DFT results

ωB97M-V/SMD//B3LYP-D4 with 12 explicit outer waters gives the aqueous-phase deprotonation step [Sn(OH)4(H2O)2] → [Sn(OH)5(H2O)]⁻ + H⁺ (remark: this method missed its lab check; the method's mean absolute error on like measurements is 1.6 log units) a pKa (25 °C) of 6.1 and a standard reaction Gibbs energy at 25 °C of 35.0 kJ mol⁻¹.

LAK on r2SCAN geometries gives an In atom (bonded to 5 O at 2.08 to 2.18 Å) in amorphous In-Ga-Zn oxide (In:Ga:Zn = 2:1:1) (defect-free, quenched sample 3) (remark: such values missed their lab check, which had only other elements; a learned potential made the glass) a ¹¹⁵In C_Q of -145 MHz.

HSE06 gives an In atom (bonded to 6 O at 2.12 to 2.24 Å; 5.9 Å into the bixbyite In2O3 from the interface) in a stack of bixbyite In2O3(001) capped with amorphous Al2O3 (remark: one small model of the interface) an In IAO charge (ground state) of 1.22 e.

r2SCAN+rVV10 predicts that wurtzite GaN containing 50 at.% scandium relative to total cations ((0001) film at +1% biaxial strain, one quasi-random Ga24Sc24N48 cell) has a crystallographic density of 4.683 g/cm³, an effective polar optical phonon frequency in the plane normal to c of 529 cm-1 and an effective polar phonon frequency along c of 398 cm-1.

PBEsol on HSE06 geometries gives the Va_O–Cl_O pair in m-zirconium(IV) oxide (charge -2, spin 1/2, on the O site with 4 Zr at a mean 2.21 Å and the O site with 3 Zr at a mean 2.09 Å, about C1 symmetry, nucleus: Cl with 3 Zr at 2.41 to 2.59 Å and 3 O at 2.67 to 2.73 Å, part of the defect, 4.38 Å from the atom with the most spin) a ³⁵Cl quadrupole coupling constant of 8.64 MHz and a spin density integrated over the atom's Voronoi cell of 0.011 electrons.

r2SCAN gives Au (gold) [Fm-3m] (in shear on (001) along [110], other stresses relaxed) (remark: not checked against measurements; in r2SCAN an instability sets in before the peak) an engineering shear strain γm corresponding to the stress maximum of 14 %.

r2SCAN+rVV10 gives initially clean Pd(111) after adsorption of 1.3 H atoms per nm² (0.79 nm² cell) (remark: its electronic state is in doubt; r2SCAN+rVV10's magnetism here may be an artefact) a mean net atomic charge (Bader) before modification, surface Pd that gains 1 added H neighbors of -0.04 e, a mean net atomic charge (Bader) after modification, surface Pd with 1 added H neighbours of 0.01 e, an average initial length of the Pd–Pd back bonds left unbroken by the modification, for surface Pd atoms that bond to 1 added H of 2.754 Å and a mean bond distance from surface Pd carrying 1 added H to its back-bonded Pd neighbors, intact bonds, after modification of 2.769 Å.

B2GP-PLYP-D3(BJ)//ωB97X-D3(BJ) gives the gas-phase dissociative electron attachment e⁻ + WCpH2 → WCpH + H⁻ (remark: not checked against measurements; a ground state's spin is unsure) a 0 K thermochemical threshold energy of 2.34 eV.

rev-vdW-DF2 predicts that the surface reaction cyclo[CH(CH2CH3)CH2CH2CH2CH2CH2](ads) → cyclo[C(CH2CH3)CH2CH2CH2CH2CH2](ads) + H(ads) on Mo(110) (remark: this method missed its lab check) has an intrinsic activation energy of the surface step, from the adsorbed reactant of 0.98 eV and an ETS relative to the gas-phase reactant of 0.16 eV.

B2GP-PLYP-D3(BJ)//ωB97X-D3(BJ) gives the gas-phase electron-impact dissociative ionization HCHO + e⁻ → O⁺ + CH2 + 2e⁻ (remark: not checked against measurements) a 0 K thermochemical threshold energy of 21.20 eV.

DD-PBE0 predicts that hydrogen interstitial (H_i) in amorphous In2O3 (180-atom sample no. 6, Fermi level at the conduction band minimum, against ½H2) (remark: a learned potential made the glass; not checked against measurements) has a formation energy at the most stable site in charge state +1 of -1.37 eV and an E_form at the most stable site (q = -1, hydride only for q = -1) of 0.63 eV.

HSE06 predicts that Ru2Sc [P6_3/mmc] (r2SCAN structure) has a (ρ₀λ)_a, constant mean free path of 15.8 ×10⁻¹⁶ Ω m², a ρλ along the c axis at constant λ of 6.89 ×10⁻¹⁶ Ω m² and a ρ·λ (constant-MFP model, with ρ taken as 3/Tr σ) of 11.0 ×10⁻¹⁶ Ω m².

HSE06 on r2SCAN+rVV10 geometries gives a stack of WSe2, MoSe2 and WSe2 (bottom to top) in AbA CaC AbA stacking (sites lettered from the bottom, anions in capitals, strained to a common lattice) (remark: not checked against measurements) a calculated band gap Eg of 1.59 eV.

r2SCAN+rVV10 gives the reaction O-H* + Hf(MeCp)2Me(OMe) → O-Hf(MeCp)2(OMe)* + CH4 (Hf(MeCp)2Me(OMe) = methoxo(methyl)bis(methylcyclopentadienyl)hafnium) at a full inhibitor layer of (dimethylamino)trimethylsilane (bound by SiMe3(NMe2) + H* → SiC3H9* + C2H7N; 2.5 per nm²) on amorphous HfO2 with 6.7 OH per nm² (1.19 nm² cell) (remark: not checked against measurements; a surface atom is drawn up, over an unknown barrier; one patch of a glass that a learned potential made) an energy change of reaction from isolated reactants to adsorbed products of -0.27 eV and a reaction energy to the fully separated products, referenced to the separated reactants of -0.43 eV.

LDA gives wurtzite AlN alloyed with Ca and Hf at 25% and 25% of the cation sites, respectively (stress-free, one quasi-random Al24Ca12Hf12N48 cell) a longitudinal wave velocity along the c axis at constant electric displacement of 6.03 km s⁻¹.

rev-vdW-DF2 predicts that the Al(CH2CHCH2)(C2H5)2* fragmentation step giving Al(C2H5)2* + CH2CHCH2* on a CoAl(110) slab with an Al/Co mixed termination (remark: the saddle has no imaginary mode on a rigid slab) has a dTS(Al-C), breaking bond of 3.82 Å, a q_Bader(ads) at the TS of -0.27 e and a ΔE_ZPE‡ for the forward reaction of -0.04 eV.

scalar-relativistic r2SCAN gives an isolated neutral Tl–Bi atom pair (lowest electronic state found, the interaction energy over the bare nuclei's repulsion) (remark: not checked against measurements; lacks spin-orbit coupling, which matters here) a V(r)/[Z₁Z₂e²/(4πε₀r)] at a separation of 1.2 Å of 0.00226, a V(r)/[Z₁Z₂e²/(4πε₀r)] at a separation of 1.3 Å of 0.00159, a V(r)/[Z₁Z₂e²/(4πε₀r)] at a separation of 1.4 Å of 0.00111, a V(r)/[Z₁Z₂e²/(4πε₀r)] at a separation of 1.5 Å of 0.000778, a V(r)/[Z₁Z₂e²/(4πε₀r)] at a separation of 1.6 Å of 0.000541 and a V(r)/[Z₁Z₂e²/(4πε₀r)] at a separation of 1.8 Å of 0.000254.

transition-state theory on rev-vdW-DF2//r2SCAN+rVV10 gives the reaction Mo(CO)6 → Mo(CO)5* + CO at a full inhibitor layer of butanoic acid (bound by nPrCOOH + OH* → C4H7O2* + H2O; 3.4 per nm²) on amorphous SiO2 surface with an OH density of 4.1 nm⁻² (1.45 nm² cell, gas at 10 Pa) (remark: not checked against measurements; one patch of a glass that a learned potential made; the slab has a lower form; with estimated vibrations) a log10(r_net / s⁻¹) per site at 150 °C, competing reactions neglected of -15.3, a log10(r_net / s⁻¹) per site at 250 °C, competing reactions neglected of -12.5 and a log10(r_net / s⁻¹) per site at 350 °C, competing reactions neglected of -10.5.

LAK on r2SCAN geometries gives a Zn atom (bonded to 4 O; 3.60 Å from the defect) at an O vacancy holding one H (charge +1; as H on metal; the missing O was bonded to 1 In, 1 Ga and 1 Zn; nearest metals In at 2.0 Å, Zn at 2.0 Å, Ga at 3.4 Å, In at 3.6 Å and Zn at 4.1 Å) in low-density non-crystalline InGaZnO4 (mass density 4.75 g/cm³) (remark: such values missed their lab check; a learned potential made the glass) a C_Q (e²qQ/h) of ⁶⁷Zn of 17.9 MHz.

rev-vdW-DF2//r2SCAN+rVV10 predicts that the removal of one surface atom as H2O(g) on initially bare MgO(100), after adsorbing 11.4 HF per nm² (1.41 nm² cell) (remark: not checked against measurements; a rebuilt layer, which a real surface needn't reach; an upper bound) has a ΔE_removal at the most favorable site found, with any ligands drawn from the surface of 3.68 eV.

HSE06 on r2SCAN geometries gives slip by 1/2[1-10] on (111) in BN [F-43m] (in the shuffle set, under 2% compressive biaxial strain in the plane) (remark: not checked against measurements) an unstable stacking-fault energy, relaxed only along the normal of 7802 mJ/m².

r2SCAN+rVV10 gives monoclinic (P21/c) ZrO2 with Cd on 3.12% of the cation sites and compensating vacancies on 1.56% of the O sites (stress-free, one quasi-random Zr31CdO63 cell) a mean atomic charge of Cd from Bader analysis of 1.33 e, a mean atomic charge of Zr from Bader analysis of 2.68 e and a mean atomic charge of O from Bader analysis of -1.34 e.

r2SCAN+rVV10 predicts that tetrakis(ethylmethylamido)hafnium adsorbed on a full inhibitor layer of butanethiol (bound by BuSH → C4H9S* + ½ H2; 5.7 per nm²), less one molecule per cell, on bare Ru(0001) (1.57 nm² cell) (remark: not checked against measurements) has an E_ads of the molecule (negative = bound) of -0.74 eV.

HSE06 gives tetragonal (P42/nmc) HfO2 co-doped with La on 3.12% and Sc on 3.12% of the cation sites, with compensating vacancies on 1.56% of the O sites (stress-free, one quasi-random Hf30LaScO63 cell) (remark: not checked against measurements; the tetragonal cell is distorted, and is tetragonal only on average) a mean optical dielectric constant of 4.41.